Relaxed structures from a DFT study of Mg on Si's site at the C core of the Frank partial of vacancy type in SiC (P63mc)

They can include metastable forms and reference structures, such as a clean host or a free molecule. Learned potentials proposed many of the starting structures, and made any amorphous part.

The defect in the dipole's cell (C360MgSi359, charge +1, net moment 1 μB), relaxed in r2SCAN:
720
Lattice="15.9459 -19.0004 0.0069 16.0182 19.0004 0.1043 0 0 12.3107" pbc="T T T"
Si 17.689 -13.537 0.037
C 17.709 -11.623 0.047
Si 15.935 -10.964 0.033
C 15.94 -9.072 0.04
C 14.214 -6.497 0.037
C 10.789 -3.759 0.04
C 3.553 2.263 0.029
Si 21.258 -10.865 0.065
C 21.256 -8.984 0.065
Si 19.476 -8.424 0.059
Si 24.8 -8.038 0.07
C 19.491 -6.54 0.068
Si 15.997 -5.933 0.056
Si 21.244 -5.86 0.075
C 16.054 -4.063 0.075
C 21.264 -3.996 0.088
Si 12.603 -3.37 0.064
Si 17.814 -3.437 0.09
C 17.891 -1.564 0.12
C 12.745 -1.538 0.099
Si 11.047 -0.921 0.095
Si 16.154 -0.939 0.109
Si 21.369 -0.911 0.138
C 11.03 0.877 0.12
C 16.123 0.927 0.132
Si 14.385 1.541 0.114
C 8.948 2.827 0.091
Si 5.352 2.956 0.053
C 14.283 3.4 0.105
C 19.487 3.422 0.135
Si 10.72 3.732 0.093
Si 21.242 3.991 0.139
Si 16.027 4.054 0.114
C 5.355 4.906 0.058
C 10.673 5.588 0.087
Si 7.1 5.754 0.071
C 16.002 5.926 0.104
C 21.268 5.85 0.108
Si 12.45 6.368 0.093
Si 17.765 6.572 0.107
C 7.121 7.657 0.069
C 12.463 8.245 0.086
C 17.764 8.464 0.096
Si 10.657 8.679 0.078
Si 15.988 9.078 0.091
C 10.662 10.559 0.069
Si 9.226 0.984 0.157
Si 19.544 1.553 0.192
C 21.277 0.917 0.285
C 8.057 -3.388 1.414
C 25.254 0.463 1.36
C 16.754 -16.74 1.542
C 13.221 -14.038 1.535
C 9.726 -11.109 1.534
C 7.946 -8.408 1.523
Si 11.526 -8.169 1.546
C 6.183 -5.677 1.508
Si 8.005 -5.278 1.467
C 2.636 -2.883 1.504
Si 4.474 -2.286 1.494
Si 24.234 -1.103 1.543
Si 0.748 0.335 1.513
Si 27.174 0.531 1.508
C 18.595 -14.177 1.578
Si 15.015 -13.482 1.554
Si 20.374 -13.471 1.591
C 15.037 -11.568 1.568
C 20.389 -11.558 1.598
Si 18.596 -10.977 1.588
Si 13.282 -10.829 1.554
C 18.6 -9.084 1.593
C 13.275 -8.94 1.562
C 23.926 -8.745 1.608
Si 16.833 -8.452 1.583
Si 22.121 -8.296 1.606
C 16.858 -6.566 1.594
C 22.124 -6.431 1.612
C 11.55 -6.291 1.555
Si 13.365 -5.85 1.578
Si 18.621 -5.933 1.607
Si 23.871 -5.708 1.606
C 18.664 -4.062 1.625
C 13.441 -4.001 1.605
C 23.85 -3.889 1.601
Si 15.217 -3.427 1.619
Si 20.411 -3.401 1.633
Si 9.879 -3.086 1.554
Si 25.501 -2.976 1.601
C 29.102 -2.934 1.593
C 15.31 -1.561 1.646
Si 13.588 -0.932 1.64
C 4.437 -0.324 1.577
C 30.867 -0.302 1.596
C 6.29 2.385 1.619
C 27.352 2.52 1.592
Si 2.624 2.904 1.559
Si 29.169 3.028 1.617
Si 8.012 3.315 1.627
C 11.663 3.301 1.634
Si 23.868 3.799 1.586
Si 13.404 3.982 1.641
C 8.014 5.215 1.617
C 23.924 5.643 1.602
C 13.361 5.831 1.634
C 18.634 5.932 1.649
Si 25.745 5.997 1.621
Si 9.767 6.095 1.623
Si 15.12 6.534 1.64
Si 20.409 6.509 1.645
C 9.792 7.975 1.618
Si 7.979 8.381 1.607
C 15.118 8.419 1.631
C 20.413 8.391 1.633
Si 23.988 8.708 1.626
Si 13.326 8.938 1.624
Si 18.653 9.081 1.632
C 13.318 10.837 1.613
C 18.644 10.983 1.624
Si 11.511 11.297 1.607
Si 22.206 11.407 1.622
Si 16.86 11.637 1.618
C 11.496 13.211 1.599
C 16.847 13.563 1.609
Si 13.216 14.087 1.598
Si 18.648 14.185 1.609
Si 14.958 16.757 1.598
C 20.505 -1.542 1.668
C 10.05 -1.245 1.653
Si 18.749 -0.936 1.664
C 8.841 -0.251 1.686
C 13.566 0.913 1.654
C 18.7 0.928 1.714
Si 11.826 1.487 1.651
Si 16.966 1.561 1.674
C 16.891 3.437 1.655
C 22.083 3.36 1.683
Si 18.637 4.057 1.668
Si 22.165 1.516 1.865
Si 6.115 0.482 2.026
C 7.538 -0.712 2.051
Si 24.471 1.275 2.843
Si 7.239 -2.571 2.852
C 8.857 -5.972 3.036
Si 5.334 -4.942 3.043
C 5.383 -2.961 3.028
C 14.021 -16.688 3.052
Si 15.845 -16.086 3.078
C 15.897 -14.163 3.094
Si 17.69 -13.536 3.113
Si 12.37 -13.3 3.073
C 17.71 -11.622 3.123
C 12.379 -11.389 3.089
Si 15.936 -10.964 3.111
Si 21.256 -10.863 3.141
Si 10.633 -10.581 3.075
C 15.942 -9.072 3.118
C 21.254 -8.983 3.142
C 10.607 -8.693 3.08
Si 14.187 -8.374 3.105
Si 19.475 -8.423 3.136
Si 24.8 -8.038 3.147
Si 8.856 -7.874 3.057
C 14.219 -6.5 3.115
C 19.49 -6.539 3.146
C 24.803 -6.169 3.145
Si 16.001 -5.933 3.133
Si 10.691 -5.602 3.088
Si 26.523 -5.269 3.144
C 10.748 -3.736 3.112
Si 12.592 -3.362 3.138
Si 22.999 -3.313 3.138
C 26.493 -3.341 3.139
Si 28.151 -2.335 3.124
C 23.163 -1.418 3.112
C 1.66 -0.312 3.062
C 28.046 -0.27 3.073
Si 3.461 0.326 3.097
Si 29.936 0.359 3.125
C 3.546 2.271 3.107
Si 5.331 3.038 3.139
C 24.686 3.092 3.106
Si 26.531 3.323 3.137
C 5.343 4.947 3.133
Si 7.1 5.77 3.148
C 7.12 7.666 3.145
C 10.662 10.56 3.146
Si 14.174 11.552 3.15
C 14.148 13.494 3.139
Si 15.929 14.191 3.144
C 15.898 16.121 3.138
Si 17.72 16.757 3.147
Si 21.244 -5.859 3.153
C 16.063 -4.064 3.153
C 21.264 -3.996 3.166
Si 17.82 -3.438 3.167
C 17.899 -1.565 3.196
C 12.744 -1.532 3.181
Si 11.048 -0.904 3.187
Si 16.165 -0.939 3.186
Si 21.368 -0.911 3.216
C 11.043 0.892 3.199
C 16.14 0.927 3.205
Si 14.411 1.545 3.184
C 8.956 2.84 3.169
C 14.29 3.404 3.18
C 19.485 3.422 3.212
Si 10.731 3.74 3.171
Si 21.241 3.99 3.216
Si 16.031 4.056 3.191
C 26.591 5.243 3.159
C 10.675 5.594 3.165
C 21.267 5.85 3.186
C 16.004 5.928 3.181
Si 23.066 6.324 3.151
Si 12.453 6.371 3.171
Si 17.767 6.573 3.184
C 12.463 8.247 3.164
C 23.07 8.195 3.162
C 17.765 8.466 3.172
Si 10.657 8.681 3.155
Si 21.318 8.954 3.169
Si 15.989 9.08 3.167
C 21.306 10.848 3.164
C 15.974 10.984 3.157
Si 19.544 11.593 3.161
C 19.544 13.523 3.153
Si 9.236 1.004 3.276
Si 19.54 1.552 3.269
C 21.274 0.917 3.362
C 25.254 0.463 4.437
C 8.025 -3.297 4.483
Si 6.094 0.515 4.481
C 16.75 -16.739 4.62
C 13.221 -14.037 4.612
Si 15.015 -13.482 4.631
C 15.037 -11.567 4.645
C 9.725 -11.107 4.611
Si 13.282 -10.828 4.632
C 13.274 -8.939 4.638
C 7.947 -8.401 4.594
Si 11.525 -8.166 4.622
C 11.548 -6.287 4.624
C 6.183 -5.67 4.59
Si 8 -5.263 4.56
Si 9.869 -3.033 4.644
C 2.635 -2.885 4.581
Si 4.466 -2.284 4.585
Si 24.233 -1.103 4.621
C 4.39 -0.322 4.647
Si 0.74 0.336 4.598
Si 27.174 0.531 4.585
Si 2.618 2.909 4.642
C 18.593 -14.173 4.656
Si 20.37 -13.461 4.68
C 20.388 -11.552 4.679
Si 18.595 -10.974 4.667
C 18.599 -9.082 4.671
C 23.925 -8.743 4.686
Si 16.832 -8.451 4.662
Si 22.12 -8.295 4.684
C 16.858 -6.566 4.673
C 22.123 -6.431 4.69
Si 18.622 -5.932 4.686
Si 13.366 -5.849 4.651
Si 23.87 -5.707 4.683
C 18.665 -4.061 4.704
C 13.443 -4.001 4.669
C 23.85 -3.888 4.679
Si 15.221 -3.428 4.691
Si 20.412 -3.401 4.712
Si 25.501 -2.976 4.679
C 29.102 -2.934 4.667
C 15.322 -1.562 4.72
C 20.506 -1.542 4.748
C 10.035 -1.19 4.742
Si 13.606 -0.93 4.713
Si 18.75 -0.936 4.743
C 30.863 -0.302 4.674
C 13.606 0.915 4.718
Si 11.884 1.503 4.716
C 6.267 2.446 4.69
C 27.352 2.52 4.669
Si 29.169 3.029 4.695
Si 8.013 3.337 4.703
C 11.678 3.312 4.709
C 16.89 3.437 4.735
Si 23.867 3.798 4.663
Si 13.415 3.988 4.718
Si 18.637 4.056 4.746
C 8.012 5.229 4.692
C 23.924 5.643 4.679
C 13.367 5.837 4.712
C 18.634 5.932 4.727
Si 25.744 5.997 4.699
Si 9.77 6.101 4.702
Si 15.124 6.536 4.717
Si 20.409 6.509 4.722
C 9.792 7.979 4.695
Si 7.978 8.384 4.686
C 15.12 8.421 4.708
C 20.413 8.392 4.71
Si 23.989 8.711 4.7
Si 13.328 8.941 4.701
Si 18.653 9.08 4.709
C 13.318 10.839 4.69
C 18.643 10.982 4.699
Si 11.511 11.297 4.684
Si 22.208 11.407 4.701
Si 16.859 11.637 4.695
C 11.496 13.211 4.676
C 16.846 13.562 4.686
Si 13.216 14.087 4.674
Si 18.644 14.184 4.689
Si 14.958 16.756 4.672
C 18.699 0.928 4.795
Si 16.965 1.561 4.756
C 22.082 3.36 4.761
C 8.887 -0.048 4.851
Si 22.164 1.516 4.942
C 7.521 -0.268 5.538
Si 24.471 1.275 5.921
C 14.019 -16.689 6.13
Si 8.86 -7.875 6.13
C 8.863 -5.985 6.108
Si 5.314 -4.977 6.138
C 5.35 -2.988 6.124
Si 7.201 -2.813 6.079
C 1.667 -0.308 6.138
Si 15.843 -16.086 6.157
C 15.896 -14.163 6.172
Si 17.688 -13.534 6.193
Si 12.37 -13.3 6.151
C 17.709 -11.621 6.202
C 12.38 -11.39 6.167
Si 15.935 -10.963 6.189
Si 21.255 -10.861 6.222
Si 10.634 -10.582 6.153
C 15.94 -9.071 6.195
C 21.254 -8.981 6.221
C 10.609 -8.695 6.155
Si 14.185 -8.373 6.182
Si 19.474 -8.422 6.214
Si 24.8 -8.037 6.226
C 14.216 -6.498 6.192
C 19.49 -6.539 6.225
C 24.802 -6.169 6.222
Si 15.999 -5.933 6.211
Si 21.244 -5.859 6.231
Si 10.692 -5.598 6.156
Si 26.523 -5.269 6.221
C 16.058 -4.063 6.231
C 21.264 -3.996 6.245
C 10.777 -3.733 6.16
Si 12.606 -3.361 6.204
Si 17.817 -3.438 6.246
Si 23 -3.314 6.217
C 26.494 -3.341 6.216
Si 28.152 -2.335 6.201
C 12.771 -1.535 6.25
C 23.163 -1.418 6.19
C 28.044 -0.271 6.15
Si 3.488 0.337 6.178
Si 29.932 0.357 6.203
C 3.541 2.274 6.183
C 8.987 2.887 6.243
Si 5.329 3.011 6.222
C 24.686 3.092 6.184
Si 26.531 3.322 6.214
C 5.342 4.939 6.215
C 26.591 5.243 6.237
C 10.685 5.605 6.243
Si 7.096 5.769 6.23
Si 23.066 6.326 6.228
Si 12.458 6.376 6.249
C 7.119 7.667 6.224
C 23.071 8.198 6.237
C 12.465 8.251 6.241
C 17.764 8.465 6.249
Si 10.658 8.682 6.234
Si 21.318 8.955 6.247
Si 15.989 9.079 6.245
C 10.662 10.561 6.224
C 21.305 10.849 6.242
C 15.973 10.983 6.234
Si 14.174 11.552 6.228
Si 19.537 11.586 6.24
C 14.146 13.493 6.216
C 19.528 13.513 6.233
Si 15.926 14.191 6.222
C 15.888 16.121 6.21
Si 17.706 16.76 6.224
C 17.898 -1.565 6.277
Si 11.084 -0.892 6.251
Si 16.162 -0.94 6.268
Si 21.368 -0.911 6.294
C 11.178 0.907 6.271
C 16.135 0.926 6.291
Si 9.423 1.115 6.272
Si 14.402 1.543 6.277
Si 19.54 1.552 6.348
C 14.287 3.403 6.263
C 19.485 3.422 6.29
Si 10.748 3.759 6.253
Si 21.241 3.99 6.294
Si 16.03 4.055 6.271
C 16.004 5.928 6.259
C 21.267 5.85 6.263
Si 17.766 6.572 6.262
C 21.274 0.917 6.44
C 7.524 -0.251 6.958
C 8.107 -3.425 7.497
C 25.254 0.463 7.516
Si 8.002 -5.268 7.648
C 2.595 -2.886 7.645
C 16.749 -16.741 7.698
C 18.593 -14.173 7.735
C 13.221 -14.038 7.69
Si 15.015 -13.482 7.71
C 15.037 -11.567 7.723
C 9.726 -11.107 7.688
Si 18.595 -10.974 7.745
Si 13.281 -10.827 7.709
C 18.599 -9.082 7.749
C 13.273 -8.939 7.715
Si 16.832 -8.451 7.739
C 7.948 -8.4 7.669
Si 11.523 -8.165 7.698
C 11.545 -6.286 7.698
Si 13.361 -5.848 7.729
C 6.176 -5.674 7.674
C 13.436 -3.999 7.75
Si 9.866 -3.064 7.68
C 29.102 -2.936 7.746
Si 4.429 -2.3 7.7
Si 24.234 -1.103 7.699
C 4.393 -0.317 7.707
C 8.863 -0.076 7.687
Si 0.736 0.333 7.67
Si 27.174 0.531 7.663
C 27.352 2.519 7.747
Si 2.617 2.908 7.718
Si 23.867 3.799 7.741
Si 14.957 16.755 7.75
Si 20.37 -13.463 7.756
C 20.388 -11.553 7.759
C 23.925 -8.744 7.764
Si 22.121 -8.295 7.762
C 16.857 -6.566 7.75
C 22.124 -6.431 7.768
Si 18.621 -5.932 7.764
Si 23.871 -5.707 7.762
C 18.664 -4.062 7.782
C 23.85 -3.888 7.757
Si 15.215 -3.427 7.771
Si 20.411 -3.401 7.79
Si 25.502 -2.976 7.757
C 15.316 -1.562 7.804
C 20.505 -1.542 7.826
C 10.023 -1.209 7.755
Si 13.597 -0.931 7.8
Si 18.749 -0.936 7.822
C 30.861 -0.304 7.75
C 13.595 0.914 7.828
Si 11.865 1.495 7.834
Si 16.964 1.561 7.838
C 6.265 2.424 7.759
Si 29.169 3.028 7.773
Si 8.012 3.327 7.783
C 11.673 3.308 7.801
C 16.89 3.437 7.814
C 22.083 3.36 7.838
Si 13.41 3.985 7.803
Si 18.637 4.056 7.824
C 8.011 5.224 7.771
C 23.924 5.643 7.756
C 13.365 5.835 7.791
C 18.634 5.932 7.805
Si 25.744 5.998 7.776
Si 9.768 6.099 7.78
Si 15.122 6.535 7.796
Si 20.409 6.509 7.8
C 9.792 7.978 7.773
Si 7.978 8.382 7.765
C 15.12 8.42 7.786
C 20.413 8.391 7.787
Si 23.989 8.714 7.777
Si 13.327 8.94 7.78
Si 18.652 9.078 7.787
C 13.318 10.838 7.768
C 18.64 10.977 7.778
Si 11.511 11.297 7.762
Si 22.204 11.413 7.785
Si 16.857 11.635 7.774
C 11.496 13.211 7.754
C 16.837 13.558 7.763
Si 13.215 14.086 7.752
Si 18.634 14.183 7.775
C 18.699 0.928 7.874
Si 6.099 0.484 8.017
Si 22.164 1.516 8.02
Si 24.471 1.275 8.999
C 14.02 -16.69 9.209
Si 15.845 -16.088 9.235
Si 12.37 -13.301 9.229
C 12.38 -11.391 9.244
Si 10.635 -10.582 9.23
C 10.61 -8.698 9.232
Si 8.859 -7.88 9.21
C 8.863 -5.998 9.192
Si 10.684 -5.604 9.233
Si 5.313 -4.908 9.212
C 10.753 -3.739 9.242
C 5.205 -3 9.204
Mg 7.251 -2.494 9.199
C 1.65 -0.316 9.214
C 28.046 -0.272 9.229
Si 3.451 0.322 9.245
C 15.896 -14.164 9.251
Si 17.69 -13.536 9.272
C 17.71 -11.622 9.28
Si 15.935 -10.964 9.267
Si 21.256 -10.865 9.301
C 15.94 -9.072 9.273
C 21.255 -8.984 9.299
Si 14.185 -8.373 9.26
Si 19.475 -8.424 9.292
Si 24.8 -8.038 9.303
C 14.215 -6.498 9.269
C 19.49 -6.54 9.302
C 24.803 -6.169 9.3
Si 15.997 -5.933 9.289
Si 21.244 -5.86 9.309
Si 26.523 -5.269 9.299
C 16.056 -4.064 9.309
C 21.264 -3.996 9.322
Si 12.584 -3.363 9.284
Si 17.816 -3.438 9.324
Si 23 -3.314 9.294
C 26.494 -3.342 9.294
Si 28.153 -2.335 9.28
C 12.727 -1.532 9.323
C 23.163 -1.418 9.268
Si 11.018 -0.916 9.323
Si 16.161 -0.939 9.347
Si 29.936 0.357 9.283
C 10.999 0.88 9.341
Si 9.168 0.955 9.328
C 3.539 2.27 9.259
C 8.949 2.827 9.317
Si 5.33 3.022 9.296
C 24.686 3.092 9.261
Si 26.531 3.322 9.292
C 14.289 3.402 9.344
Si 10.716 3.73 9.329
C 5.344 4.939 9.294
C 26.591 5.243 9.314
C 10.672 5.589 9.321
Si 7.1 5.764 9.308
C 16.003 5.927 9.338
C 21.267 5.85 9.341
Si 23.066 6.326 9.305
Si 12.45 6.368 9.327
Si 17.766 6.572 9.341
C 7.12 7.663 9.303
C 12.463 8.246 9.319
C 23.071 8.197 9.314
C 17.764 8.464 9.329
Si 10.657 8.68 9.312
Si 21.318 8.954 9.324
Si 15.989 9.078 9.324
C 10.662 10.559 9.302
C 21.302 10.842 9.318
C 15.972 10.98 9.313
Si 14.173 11.55 9.306
Si 19.537 11.591 9.317
C 14.143 13.491 9.295
C 19.524 13.503 9.31
Si 15.923 14.187 9.301
C 15.884 16.117 9.293
Si 17.701 16.75 9.307
C 17.896 -1.565 9.355
Si 21.368 -0.911 9.372
C 16.136 0.926 9.375
Si 14.404 1.543 9.362
Si 19.541 1.552 9.426
C 19.486 3.422 9.368
Si 21.242 3.991 9.372
Si 16.03 4.055 9.351
C 21.275 0.917 9.518
Si 6.137 0.38 10.511
C 25.255 0.463 10.593
C 6.177 -5.683 10.741
Si 8.015 -5.304 10.74
Si 4.421 -2.308 10.724
Si 27.175 0.531 10.741
C 16.753 -16.742 10.778
C 18.595 -14.178 10.814
C 13.221 -14.039 10.767
Si 15.015 -13.483 10.787
Si 20.375 -13.474 10.839
C 15.037 -11.568 10.801
C 20.389 -11.56 10.838
C 9.726 -11.108 10.766
Si 18.596 -10.977 10.823
Si 13.282 -10.828 10.787
C 18.6 -9.084 10.827
C 13.274 -8.94 10.793
C 23.926 -8.746 10.842
Si 16.832 -8.452 10.817
C 7.948 -8.406 10.751
Si 22.121 -8.296 10.84
Si 11.524 -8.168 10.775
C 16.856 -6.566 10.828
C 22.125 -6.432 10.846
C 11.546 -6.289 10.778
Si 18.621 -5.933 10.842
Si 13.361 -5.849 10.806
Si 23.871 -5.708 10.839
C 13.433 -3.999 10.826
C 23.851 -3.889 10.835
C 8.142 -3.509 10.806
Si 15.211 -3.427 10.847
Si 9.878 -3.109 10.813
Si 25.502 -2.976 10.834
C 2.588 -2.892 10.755
C 29.102 -2.935 10.826
Si 24.234 -1.103 10.776
C 4.389 -0.333 10.77
C 30.867 -0.304 10.834
Si 0.748 0.332 10.757
C 6.28 2.365 10.822
C 27.352 2.519 10.825
Si 2.624 2.903 10.798
Si 8.004 3.3 10.847
Si 23.868 3.799 10.819
C 8.014 5.208 10.848
C 23.924 5.644 10.834
Si 7.979 8.38 10.842
C 13.318 10.837 10.847
Si 11.511 11.296 10.84
C 11.496 13.21 10.832
C 16.836 13.556 10.843
Si 13.215 14.086 10.831
Si 18.634 14.18 10.845
Si 14.958 16.755 10.832
C 18.663 -4.062 10.86
Si 20.41 -3.401 10.867
C 15.304 -1.56 10.875
C 20.505 -1.542 10.904
C 10.03 -1.255 10.881
Si 13.579 -0.933 10.867
Si 18.748 -0.936 10.9
C 8.799 -0.251 10.936
C 13.552 0.912 10.885
Si 11.804 1.478 10.878
Si 16.966 1.561 10.915
Si 29.17 3.028 10.851
C 11.658 3.296 10.869
C 16.891 3.437 10.892
C 22.083 3.36 10.916
Si 13.399 3.978 10.876
Si 18.637 4.057 10.902
C 13.359 5.829 10.868
C 18.634 5.932 10.883
Si 25.745 5.997 10.854
Si 9.765 6.092 10.856
Si 15.119 6.532 10.873
Si 20.409 6.509 10.878
C 9.792 7.974 10.851
C 15.118 8.418 10.864
C 20.413 8.39 10.866
Si 23.989 8.711 10.855
Si 13.326 8.938 10.857
Si 18.653 9.079 10.866
C 18.641 10.977 10.858
Si 22.202 11.412 10.854
Si 16.857 11.634 10.852
C 18.701 0.928 10.953
Si 22.166 1.516 11.097
C 7.457 -0.778 11.232
Si 7.248 -2.599 12.093
Si 24.472 1.275 12.075
C 14.02 -16.689 12.286
Si 15.845 -16.088 12.312
C 15.896 -14.164 12.327
Si 12.371 -13.301 12.306
C 12.381 -11.392 12.322
Si 10.637 -10.586 12.308
C 10.615 -8.703 12.313
Si 14.185 -8.373 12.337
Si 8.863 -7.896 12.295
C 8.875 -6.03 12.285
Si 10.694 -5.618 12.321
Si 5.331 -4.944 12.272
C 5.371 -2.977 12.258
C 23.164 -1.418 12.345
C 1.689 -0.311 12.301
C 28.046 -0.271 12.307
Si 3.528 0.332 12.321
C 24.686 3.092 12.339
C 24.803 -6.169 12.378
Si 26.523 -5.269 12.377
Si 23 -3.314 12.371
C 26.494 -3.341 12.373
Si 28.152 -2.335 12.358
Si 29.935 0.357 12.36
Si 26.531 3.322 12.37
C 26.591 5.243 12.392
Si 23.067 6.325 12.384
C 23.071 8.197 12.394
Si 21.319 8.954 12.401
C 21.305 10.844 12.397
C 15.973 10.981 12.392
Si 14.174 11.551 12.384
Si 19.542 11.592 12.393
C 14.145 13.492 12.374
C 19.538 13.518 12.385
Si 15.926 14.19 12.379
C 15.887 16.121 12.378
Si 17.707 16.757 12.387
